First-principles data

formula	space group	case	theory	remark	Seebeck coefficient at 900 K (doping 1e+18 per cm³) [μV/K]	Seebeck coefficient at 900 K (doping 1e+19 per cm³) [μV/K]	Seebeck coefficient at 900 K (doping 1e+20 per cm³) [μV/K]	Seebeck coefficient at 900 K (doping 1e+21 per cm³) [μV/K]
Zn2SiO4	R-3	p-type carriers	r2SCAN with spin–orbit coupling	The holes are so heavy that they may hop rather than move in bands, which the calculation assumes	829	631	433	238
baddeleyite-type TiO2	P21/c	electrons	r2SCAN with spin–orbit coupling	-	-866	-668	-470	-271